{"compound": "Mn2Mo3Pt2Ni3", "space_group": "P4/mmm", "system": "+2% biaxial strain in the (110) plane", "method": "DFT-PBEsol", "ε_⊥ (normal to the (110) plane) [%]": -2.232}
{"compound": "Ni5GeSi", "space_group": "P4/mmm", "system": "+2% isotropic strain within the (110) plane", "method": "DFT (r2SCAN)", "ε_⊥ (normal to the (110) plane) [%]": -1.615}
{"compound": "Pb2Cd2SnS5", "space_group": "I4mm", "system": "+0.5% isotropic strain within the (110) plane", "method": "hybrid DFT (HSE06)", "ε_⊥ (normal to the (110) plane) [%]": -0.124}
{"compound": "stannite-type Cu2HgGeS4", "system": "-2% isotropic strain within the (110) plane", "method": "hybrid DFT (HSE06)", "ε_⊥ (normal to the (110) plane) [%]": 1.553}
{"compound": "BaPt2P", "space_group": "I41/amd", "system": "+3% isotropic strain within the (110) plane", "method": "DFT (r2SCAN)", "ε_⊥ (normal to the (110) plane) [%]": -4.167}
{"compound": "Pb2RuTaO6", "space_group": "P4/mmm", "system": "-2% isotropic strain within the (110) plane", "method": "DFT (r2SCAN)", "ε_⊥ (normal to the (110) plane) [%]": 1.942}
{"compound": "BaCu2O2", "space_group": "I41/amd", "system": "-3% isotropic strain within the (110) plane", "method": "hybrid DFT (HSE06)", "ε_⊥ (normal to the (110) plane) [%]": 4.587}
{"compound": "chalcopyrite CdSnAs2", "space_group": "I-42d", "system": "+0.75% biaxial strain in the (110) plane", "method": "DFT-PBEsol", "ε_⊥ (normal to the (110) plane) [%]": -0.569}
{"compound": "Sr3Ru2O7", "space_group": "I4/mmm", "system": "+2% biaxial strain in the (110) plane", "method": "DFT (r2SCAN)", "ε_⊥ (normal to the (110) plane) [%]": -1.614}
{"compound": "Mn2NiIn3", "space_group": "P4/mmm", "system": "+1% isotropic strain within the (110) plane", "method": "DFT-PBEsol", "ε_⊥ (normal to the (110) plane) [%]": -0.796}
{"compound": "Ir8Ni", "space_group": "I4/mmm", "system": "-1% isotropic strain within the (110) plane", "method": "DFT (r2SCAN)", "ε_⊥ (normal to the (110) plane) [%]": 0.892}
{"compound": "Mn2Al", "space_group": "I4/mmm", "system": "+0.5% isotropic strain within the (110) plane", "method": "DFT (r2SCAN)", "ε_⊥ (normal to the (110) plane) [%]": -0.302}
{"compound": "FePd4Ni4", "space_group": "I4/mmm", "system": "+3% isotropic strain within the (110) plane", "method": "DFT (r2SCAN)", "ε_⊥ (normal to the (110) plane) [%]": -3.859}
{"compound": "Ca2Ni2O5", "space_group": "P4/mmm", "system": "+2.4% biaxial strain in the (110) plane", "method": "DFT (r2SCAN)", "ε_⊥ (normal to the (110) plane) [%]": -1.293}
{"compound": "D022 VAl3", "space_group": "I4/mmm", "system": "-1% biaxial strain in the (110) plane", "method": "DFT (r2SCAN)", "ε_⊥ (normal to the (110) plane) [%]": 0.250}
{"compound": "AgInGa5", "space_group": "P4/mmm", "system": "+2.4% biaxial strain in the (110) plane", "method": "DFT (r2SCAN)", "ε_⊥ (normal to the (110) plane) [%]": -3.761}
{"compound": "HfOSe", "space_group": "P4/nmm", "system": "-2.25% isotropic strain within the (110) plane", "method": "hybrid DFT (HSE06)", "ε_⊥ (normal to the (110) plane) [%]": 1.484}
{"compound": "HfZrZn2Ga4", "space_group": "I4/mmm", "system": "+1% isotropic strain within the (110) plane", "method": "DFT (r2SCAN)", "ε_⊥ (normal to the (110) plane) [%]": -0.582}
{"compound": "PbSiGe6", "space_group": "I-4", "system": "-0.75% biaxial strain in the (110) plane", "method": "DFT (r2SCAN)", "ε_⊥ (normal to the (110) plane) [%]": 0.358}
{"compound": "stannite-type copper zinc germanium selenide", "system": "+0.75% isotropic strain within the (110) plane", "method": "DFT (r2SCAN)", "ε_⊥ (normal to the (110) plane) [%]": -0.562}
{"compound": "Tl2AsBi", "space_group": "I-42d", "system": "-2.4% isotropic strain within the (110) plane", "method": "DFT (r2SCAN)", "ε_⊥ (normal to the (110) plane) [%]": 2.270}
{"compound": "CaAl2Te4", "space_group": "I422", "system": "+2% isotropic strain within the (110) plane", "method": "hybrid DFT (HSE06)", "ε_⊥ (normal to the (110) plane) [%]": -1.134}
{"compound": "NiPdAuZn3", "space_group": "I4/mmm", "system": "-0.75% biaxial strain in the (110) plane", "method": "DFT (r2SCAN)", "ε_⊥ (normal to the (110) plane) [%]": 1.042}
{"compound": "SrNiMnGe2", "space_group": "I-4m2", "system": "-0.5% isotropic strain within the (110) plane", "method": "DFT-PBEsol", "ε_⊥ (normal to the (110) plane) [%]": 0.468}
{"compound": "Mo2FeB2", "space_group": "P4/mbm", "system": "+2.4% biaxial strain in the (110) plane", "method": "DFT (r2SCAN)", "ε_⊥ (normal to the (110) plane) [%]": -1.468}
{"compound": "Fe3CoPd2Ni6", "space_group": "P4mm", "system": "+1.5% isotropic strain within the (110) plane", "method": "DFT (r2SCAN)", "ε_⊥ (normal to the (110) plane) [%]": -0.931}
{"compound": "TiNbV2N4", "space_group": "P4/mmm", "system": "+1% biaxial strain in the (110) plane", "method": "DFT (r2SCAN)", "ε_⊥ (normal to the (110) plane) [%]": -0.558}
{"compound": "Ti8CoPd3", "space_group": "P4/mmm", "system": "+1% isotropic strain within the (110) plane", "method": "DFT-PBEsol", "ε_⊥ (normal to the (110) plane) [%]": -0.926}
{"compound": "YGaSnSi", "space_group": "P4/mmm", "system": "+3% isotropic strain within the (110) plane", "method": "DFT (r2SCAN)", "ε_⊥ (normal to the (110) plane) [%]": -1.532}
{"compound": "Co3Ni2", "space_group": "P4/mmm", "system": "+2.25% isotropic strain within the (110) plane", "method": "DFT-PBEsol", "ε_⊥ (normal to the (110) plane) [%]": -2.714}
{"compound": "Ti6Fe2Co3Ir", "space_group": "I4mm", "system": "-3% isotropic strain within the (110) plane", "method": "DFT-PBEsol", "ε_⊥ (normal to the (110) plane) [%]": 3.769}
{"compound": "Ag5Li3", "space_group": "P4/mmm", "system": "+1% isotropic strain within the (110) plane", "method": "DFT (r2SCAN)", "ε_⊥ (normal to the (110) plane) [%]": -1.000}